Simulation summary

| Crystal | System | Functional | Remark | Result |
|---|---|---|---|---|
| rock-salt magnesium oxide | Li(Mg)–N(O) pair, charge +3, Cs symmetry, local vibrational mode: the 2nd highest of 3, an asymmetric O-N-O stretch | RPBE at r²SCAN's lattice | its lab check passed, but had no case like this | harmonic frequency 835 cm-1 |
| hydroxylated (101) face of α-cristobalite SiO2 with 4.9 OH nm⁻² present as single silanols | band of the O-H stretch of OH bonded to Hf and Si (one mode per cell) at the reacting site after the step Hf-O-H* + SiH(NMe2)3 → Hf-O-SiH(NMe2)2* + HNMe2 (earlier: HfCl4 binds at O-H and loses Cl as HCl, then H2O replaces the grafted group's Cl with OH, releasing HCl (three times)), lateral cell size 1.6 nm² | r²SCAN+rVV10 | such values missed their lab check in r2SCAN+rVV10; the product may have lower forms | harmonic vibrational frequency 3690 cm-1; Morse-corrected vibrational frequency 3499 cm-1; ω_harm (D in place of H) 2686 cm-1 |